rhombohedral MgMnIn4Se8 (R3m) was studied in GGA-PBEsol (remark: not the ground state), where its mean atomic volume equals 25.4 Å^3/atom.
monoclinic Ir4CuAuZn6 (P2/m) was studied in GGA-PBEsol, where its mean atomic volume equals 13.5 Å^3/atom.
trigonal CoCu3Al6 (P3m1) was studied in r²SCAN, where its mean atomic volume equals 14.2 Å^3/atom.
rhombohedral Ba2AuO2F (R-3m) was studied in SevenNet-0 (machine-learned potential), where its mean atomic volume equals 23.8 Å^3/atom.
orthorhombic MgMn2Hg2Te5 (Imm2) was studied in GGA-PBEsol, where its mean atomic volume equals 32.5 Å^3/atom.
orthorhombic Sc6CoNi (Pmmm) (+2.4% uniaxial strain along [010]) was studied in GGA-PBEsol, where its mean atomic volume equals 19.6 Å^3/atom.
monoclinic YLuH2O2S2 (Pm) (+1.2% biaxial strain in the (001) plane) was studied in PET-OMAD-S (machine-learned potential), where its mean atomic volume equals 14.9 Å^3/atom.
Within GGA-PBEsol, monoclinic Sb4SSe5 (C2/m) is found to have a mean atomic volume of 27.4 Å^3/atom.
trigonal Co2Ga2Ge (P-3m1) (+2% biaxial strain in the (0001) plane) was studied in r²SCAN, where its mean atomic volume equals 13.7 Å^3/atom.
tetragonal UPtGa5 (P4/mmm) was studied in MS0, where its mean atomic volume equals 17.6 Å^3/atom.
hexagonal Zr6IrBiSb (P-62c) was studied in GGA-PBEsol, where its mean atomic volume equals 21.6 Å^3/atom.
Nb8Re (I4/mmm) was studied in HISS, where its mean atomic volume equals 17.4 Å^3/atom.
In2Au4SbP (I4/mmm) was studied in PET-OMat-S (machine-learned potential), where its mean atomic volume equals 22.3 Å^3/atom.
Ru3NiAl4 (Cmmm) was studied in GGA-PBEsol, where its mean atomic volume equals 12.9 Å^3/atom.
tetragonal Hg2Pb2SnSe5 (I4/mmm) (at 4 GPa) was studied in r²SCAN, where its mean atomic volume equals 25.1 Å^3/atom.
Within GGA-PBEsol, tetragonal Sr2Ag2CoO2Se2 (I4/mmm) is found to have a mean atomic volume of 17.5 Å^3/atom.
Within r²SCAN+rVV10, RuCuAl4 (C2/m) is found to have a mean atomic volume of 13.8 Å^3/atom.
CH3F2NOS (P-1) (-2% biaxial strain in the (100) plane) was studied in rVV10, where its mean atomic volume equals 10.9 Å^3/atom.
Within GGA-PBEsol, LiH3N3C3Se3Cl (R3m) is found to have a mean atomic volume of 17.9 Å^3/atom.
Within PET-OMat-S (machine-learned potential), rhombohedral Ag3TaSeTe3 (R3m) is found to have a mean atomic volume of 27.3 Å^3/atom.
orthorhombic InGa2Sc3N6 (Amm2) (+1% biaxial strain in the (001) plane) was studied in PET-MAD-S 1.6 (machine-learned potential), where its mean atomic volume equals 12.9 Å^3/atom.
SiGe5O12 (Cm) (at 6 GPa) was studied in PET-MAD-S 1.6 (machine-learned potential), where its mean atomic volume equals 12.6 Å^3/atom.
Within GAM, tetragonal Pb2CuO2ClBr (I4mm) is found to have a mean atomic volume of 21.4 Å^3/atom.
C10Cl4N4S4 (P21/c) was studied in rVV10, where its mean atomic volume equals 16.7 Å^3/atom.
Within HSE, tetragonal TiNb2Cd (P4_2/mmc) is found to have a mean atomic volume of 18.0 Å^3/atom.
Within MS2, KScSSe (R3m) is found to have a mean atomic volume of 24.4 Å^3/atom.
Within r²SCAN+rVV10, Hf3PtS4Te4 (P2/m) is found to have a mean atomic volume of 26.6 Å^3/atom.
Within MACE-MPA-0 (machine-learned potential), tetragonal Mn2Ni3 (I4/mmm) (remark: not the ground state; doubtful: it relaxed to a cell whose proportions differ from the given one's by over 8%) is found to have a mean atomic volume of 12.1 Å^3/atom.
orthorhombic CrAg5 (Cmmm) was studied in GGA-PBEsol, where its mean atomic volume equals 16.5 Å^3/atom.
monoclinic TiPd2Ag4 (C2/m) (+0.5% uniaxial strain along [010]) was studied in EAM (force field) (remark: doubtful: it relaxed to a cell whose proportions differ from the given one's by over 8%), where its mean atomic volume equals 16.5 Å^3/atom.
Within MACE-MPA-0 (machine-learned potential), orthorhombic Fe8Rh3Pt2Ni3 (Amm2) is found to have a mean atomic volume of 13.0 Å^3/atom.
monoclinic SrTiNiAs2 (C2) was studied in r²SCAN, where its mean atomic volume equals 20.4 Å^3/atom.